r²SCAN+rVV10 run on OH-terminated amorphous SiO2 (4.1 OH nm⁻²), reaction O-H* + AsH3 → O-AsH2* + H2, A = 1.45 nm² per cell (remark: one patch of a glass that a learned potential made; the slab has a lower form) finished: H-H separation at the saddle point (bond formed in the reaction) = 0.82 Å, As–O separation at the saddle point for the bond that forms = 2.27 Å, dTS(O–H) of the bond cleaved in the reaction = 1.68 Å, dTS(As–H) of the bond cleaved in the reaction = 1.89 Å, minimum possible magnitude of the transition state's imaginary frequency = 627 cm-1
HSE06 run on substrate-free 1L 2H-MoS2 containing an intralayer Ni interstitial (remark: the same atoms are lower as another defect; such sites, shapes and spins missed their lab check) finished: net spin magnetic moment (q = +1) = 1 μB, nearest-neighbor distance of the Ni atom (to Mo) in the +1 charge state = 1.97 Å, Ni Bader charge, charge state +1 = -0.01 e, net spin magnetic moment (q = 0) = 0.0 μB, nearest-neighbor distance of the Ni atom (to Mo) in the 0 charge state = 1.97 Å, Ni Bader charge, charge state 0 = -0.01 e
r²SCAN+rVV10 run on 12-formula-unit anatase TiO2 cell containing 2 Dy_Ti and 1 oxygen vacancy (V_O), lowest-energy configuration found, zero stress, space group P1 (remark: not checked against measurements; the anatase cell is partly reconstructed) finished: shortest lattice parameter = 3.591 Å, second-largest lattice parameter = 3.620 Å, longest lattice parameter = 10.755 Å, cell volume per formula unit = 33.98 Å³, max. displacement from ideal site = 1.31 Å
ωB97M-V//r²SCAN+rVV10 run on amorphous Al2O3 (7.2 F nm⁻²), ligand transfer F* + SiCl2(CH3)2 → Cl* + SiFCl(CH3)2, which hands Cl to a top Al atom (originally bonded to 2 O and 2 F), surface area of 1.11 nm² per cell (remark: r2SCAN+rVV10 missed its lab check on barriers; one patch of a glass that a learned potential made; the barrier may be largely the molecule's release from another site; the surface is metastable, as it has a lower form) finished: intrinsic barrier from the adsorbed state = 0.81 eV, ETS relative to the separated reactants = 0.02 eV, reverse activation energy from the adsorbed products = 0.97 eV
LAK on r²SCAN geometries run on amorphous phase of InGaZnO4 (3 K/ps quench), O atom (bonded to 2 In, 1 Ga and 1 Zn at 1.85 to 2.46 Å), quenched structure 8, no defects (remark: such values missed their lab check; a learned potential made the glass) finished: ¹⁷O QCC (C_Q) = 4.23 MHz
r2SCAN run on Al at the Σ7 (111) twist grain boundary in fcc Cu, one solute atom per 1.16 nm² (remark: this method missed its lab check) finished: minimum segregation energy over all sites, relative to a substitutional site in bulk Cu (negative if bound) = -0.08 eV
r²SCAN-D4/SMD//B3LYP-D4 run on breaking of the silicon-hydrogen bond in Si(GeH3)2(OH)-H (a molecular model of SiGe) by the F⁻ ion in water, 3 additional explicit H₂O, etchant at 1 mol L⁻¹, associative reaction path (remark: this method missed its lab check) finished: Gibbs free energy of the reactant complex relative to the separated reactants at 25 °C = 13.2 kJ/mol, Gibbs free energy of the first transition state (Si-F bond formation) relative to the separated reactants at 25 °C = 36.6 kJ/mol, free energy of intermediate 1 (adduct) at 25 °C with respect to the separated reactants = 25.6 kJ/mol, Gibbs free energy of the second intermediate (bond cleaved, new group on the central atom) relative to the separated reactants at 25 °C = 74.9 kJ/mol, Gibbs free energy of the product complex relative to the separated reactants at 25 °C = -52.8 kJ/mol
DD-PBE0 run on N on O's site in amorphous In-Ga oxide (In:Ga = 3:1), at an O site originally bonded to In at 2.14 Å, In at 2.19 Å, In at 2.28 Å, Fermi level at the conduction band minimum, against ½N2 and ½O2 (remark: a learned potential made the glass; not checked against measurements, and a related check on crystals missed; a single hole may be bound too weakly; one site in one model) finished: formation energy in charge state 0 = 4.73 eV
HSE06 on r²SCAN+rVV10 geometries run on cubic (zinc blende) GaN with 18.8 cation% substitutional Be and compensating N vacancies (6.25% of N sites), zero stress, one Ga39Be9N45 special quasirandom structure (SQS) (remark: this method missed its lab check) finished: calculated bandgap energy (counting any defect levels) = 2.3 eV
ωB97X-D3(BJ) run on gaseous HfCl3(OEt)⁻, doublet, anion of: trichloro(ethoxo)hafnium finished: widest Cl–Hf–O angle = 146 degrees
r²SCAN+rVV10 run on initially bare amorphous HfO2, after replacing 5.0 O per nm² by 2 Br each, 1.20 nm² cell (remark: a rebuilt layer, which a real surface needn't reach; one patch of a glass that a learned potential made) finished: ΔE_vac vs. the unmodified surface (referenced to the potential deep in the slab) = 1.12 eV
RPBE on rescaled rev-vdW-DF2 geometries run on one S solute atom at a top-plane substitutional site of the Mo(321) stepped surface (remark: the same calculation in rev-vdW-DF2 missed its lab check on pure metals) finished: formation energy of substitutional S on the Mo site relative to H2S(g) − H2(g) and Mo(s) = -2.01 eV, energy of segregation from the corresponding site 4.0 Å deep to this site (negative if favorable) = -3.85 eV